Calculated properties

Within r2SCAN meta-GGA, AuIn2SnBi in P3m1 (+3% biaxial strain in the (0001) plane) is found to have a lattice constant a of 4.679 Å, a lattice constant c of 7.411 Å, a density of 8.914 g/cm³, a mean distance to the nearest neighbour of 2.885 Å, a shortest distance from Sn to its first shell of neighbours of 2.958 Å and a longest distance from Sn to its first shell of neighbours of 3.367 Å.

Within PBEsol+DMFT, VCo3B2 in P6/mmm is found to have a largest lasting moment of a d shell in the paramagnet of 0.724 μB, a largest instantaneous moment of a d shell of 2.034 μB and a mass enhancement of the quasiparticles of 1.537.